* Si0.5Ge0.5(100)-(2×1), with one H on each dimer atom, etch step (*Si)2(*SiH)GeF + HF(g) + H2O(g) → (*Si)(*SiH)GeF2 + *SiH + H2O(g) (HF breaking the Ge-Si back bond, with H2O as the proton's relay), at a site where one Ge atom starts bonded to F at 1.76, Si at 2.40, Si at 2.41, Si at 2.45 Å, 1.22 nm² cell: transition-state theory on HSE06-D3(BJ)//r2SCAN+rVV10 (remark: r2SCAN+rVV10 missed its lab check on barriers; one random arrangement of the alloy; other bonds change too) log10 of the rate constant of crossing the barrier in s⁻¹ (from the adsorbed state, 25 °C) -19.6, log10 of the rate constant of crossing the barrier in s⁻¹ (from the adsorbed state, 250 °C) -6.2, log10 of the rate constant of crossing the barrier in s⁻¹ (from the adsorbed state, 600 °C) 0.9
* amorphous Al<sub>2</sub>O<sub>3</sub> with 7.2 F/nm², ligand transfer F* + AlCl(CH3)2 → CH3* + AlFCl(CH3), which hands CH3 to a top Al atom (originally bonded to 2 O and 2 F), 1.11 nm² surface cell: transition-state theory on HSE06-D3(BJ)//r2SCAN+rVV10 (remark: r2SCAN+rVV10 missed its lab check on barriers; a higher saddle may lie on the way; one patch of a glass that a learned potential made; the products lie above the transition state; the surface is metastable, as it has a lower form) log10 of the rate constant of crossing the barrier in s⁻¹ (from the adsorbed state, 150 °C) -0.2, log10 of the rate constant of crossing the barrier in s⁻¹ (from the adsorbed state, 250 °C) 2.2, log10 of the rate constant of crossing the barrier in s⁻¹ (from the adsorbed state, 350 °C) 3.9
* chlorine-terminated Si(001)-2×1 surface, in-plane strain −3.0% (positive = tensile), reaction SiCl2(g) + Cl* → SiCl3* (insertion in a surface bond) at a surface Si atom, 2.22 nm² surface cell: transition-state theory on HSE06-D3(BJ)//r2SCAN+rVV10 (remark: not checked against measurements) log10 of the rate constant of crossing the barrier in s⁻¹ (from the adsorbed state, 800 °C) 9.3, log10 of the rate constant of crossing the barrier in s⁻¹ (from the adsorbed state, 1000 °C) 9.7
* adsorbate-free Ge(001)-(2×1) strained biaxially by −3.0% in the surface plane, reaction BH3(g) → BH2* + H* (dissociative adsorption) at the two atoms of one dimer (bare Ge and bare Ge), 2.41 nm² surface cell: transition-state theory on rev-vdW-DF2//r2SCAN+rVV10 (remark: r2SCAN+rVV10 missed its lab check on barriers) log10 of the rate constant of crossing the barrier in s⁻¹ (from the adsorbed state, 300 °C) 11.6, log10 of the rate constant of crossing the barrier in s⁻¹ (from the adsorbed state, 400 °C) 11.8, log10 of the rate constant of crossing the barrier in s⁻¹ (from the adsorbed state, 500 °C) 12.0
* β-Si<sub>3</sub>N<sub>4</sub> (0001) surface with NH<sub>2</sub> and NH densities of 6.0 and 6.0 nm⁻², respectively, reaction N-H* + Si2Cl6 → N-Si(SiCl3)Cl2* + HCl (first ligand exchange; SiCl3 = trichlorosilyl), 1.50 nm² surface cell: transition-state theory on rev-vdW-DF2//r2SCAN+rVV10 (remark: r2SCAN+rVV10 missed its lab check on barriers) log10 of the rate constant of crossing the barrier in s⁻¹ (from the adsorbed state, 300 °C) 8.2, log10 of the rate constant of crossing the barrier in s⁻¹ (from the adsorbed state, 400 °C) 9.0
* Mo(110) with 3.6 F/nm² on the terrace, etch step *MoO2F + *F → MoO2F2(g) (the Mo is an adatom, and takes F from the terrace), 1.12 nm² surface cell: transition-state theory on rev-vdW-DF2//r2SCAN+rVV10 (remark: not checked against measurements; the products lie above the transition state) log10 of the rate constant of crossing the barrier in s⁻¹ (from the start of the path, 25 °C) 2.0, log10 of the rate constant of crossing the barrier in s⁻¹ (from the start of the path, 250 °C) 6.6, log10 of the rate constant of crossing the barrier in s⁻¹ (from the start of the path, 600 °C) 9.1
* a-InGaZnO<sub>4</sub> with 6.9 OH/nm², reaction O-H* + O-MoF5* → (O)2MoF4* + HF (later ligand exchange; following O-H* + MoF6 → O-MoF5* + HF; the grafted Mo is bonded to one O and one OH of the surface), 1.16 nm² surface cell: transition-state theory on r2SCAN+rVV10 (remark: this method missed its lab check on barriers; one patch of a glass that a learned potential made) log10 of the rate constant of crossing the barrier in s⁻¹ (100 °C) 1.3, log10 of the rate constant of crossing the barrier in s⁻¹ (200 °C) 3.8, log10 of the rate constant of crossing the barrier in s⁻¹ (300 °C) 5.5, log10 of the rate constant of crossing the barrier in s⁻¹ (400 °C) 6.6
* otherwise hydrogen-terminated Si(001) 2x1 surface, reaction SiH2Cl2(g) → SiH2Cl* + Cl* (dissociative adsorption; SiH2Cl goes to the As atom and Cl to the Si atom) at the two atoms of one dimer (bare Si and bare As), 2.36 nm² surface cell: transition-state theory on r2SCAN+rVV10 (remark: this method missed its lab check on barriers; a barrierless path may exist; a lower path may exist) log10 of the rate constant of crossing the barrier in s⁻¹ (from the adsorbed state, 800 °C) 8.8
* OH-terminated α-cristobalite SiO<sub>2</sub>(101), 4.9 single SiOH/nm², reaction O-H* + WF6 → O-WF5* + HF (first ligand exchange), 1.63 nm² surface cell: transition-state theory on ωB97M-V//r2SCAN+rVV10 (remark: r2SCAN+rVV10 missed its lab check on barriers) log10 of the rate constant of crossing the barrier in s⁻¹ (from the adsorbed state, 300 °C) 3.8, log10 of the rate constant of crossing the barrier in s⁻¹ (from the adsorbed state, 400 °C) 4.8
* H-covered 4H-SiC(0001) with bilayer steps, apart from the reacting sites, reaction SiH2Cl* + H* → SiH2* + HCl(g) (elimination from an adsorbed fragment; the group's Cl leaves with the other site's H) at an atom of a step's edge and the lower terrace's nearest (C-SiH2Cl and Si-H), 2.62 nm² surface cell: transition-state theory on r2SCAN+rVV10 (remark: not checked against measurements; the reference surface relaxed to a lower form) log10 of the rate constant of crossing the barrier in s⁻¹ (1100 °C) 5.0, log10 of the rate constant of crossing the barrier in s⁻¹ (1350 °C) 6.4, log10 of the rate constant of crossing the barrier in s⁻¹ (1600 °C) 7.4
* adsorbate-free β-Ga<sub>2</sub>O<sub>3</sub>(010), ligand transfer O* + MoF6 → O-MoF5* + F*, which hands F to a top Ga atom (originally bonded to 3 O), 1.37 nm² surface cell: transition-state theory on rev-vdW-DF2//r2SCAN+rVV10 (remark: not checked against measurements; a surface atom is also pulled from its site; the surface is metastable, as it has a lower form) log10 of the rate constant of crossing the barrier in s⁻¹ (from the adsorbed state, 150 °C) 5.7, log10 of the rate constant of crossing the barrier in s⁻¹ (from the adsorbed state, 250 °C) 7.0, log10 of the rate constant of crossing the barrier in s⁻¹ (from the adsorbed state, 350 °C) 7.9
* Ir(111) with 3.9 O/nm² on the terrace, etch step *IrO2 + *O → IrO3(g) (the Ir is an adatom, and takes O from the terrace), 1.02 nm² surface cell: transition-state theory on r2SCAN+rVV10 (remark: not checked against measurements; a higher saddle may lie on the way; its electronic state is in doubt; the products lie above the transition state) log10 of the rate constant of crossing the barrier in s⁻¹ (25 °C) -5.7, log10 of the rate constant of crossing the barrier in s⁻¹ (250 °C) 2.4, log10 of the rate constant of crossing the barrier in s⁻¹ (600 °C) 6.7
* clean InN(10-10), reaction Sc (adatom) + In (top layer) → Sc (top layer) + In (adatom) (an adatom's exchange into the top layer), 1.61 nm² cell: transition-state theory on RPBE//r2SCAN+rVV10 (remark: not checked against measurements) log10 of the rate constant of crossing the barrier in s⁻¹ (400 °C) 11.0, log10 of the rate constant of crossing the barrier in s⁻¹ (550 °C) 11.3, log10 of the rate constant of crossing the barrier in s⁻¹ (700 °C) 11.6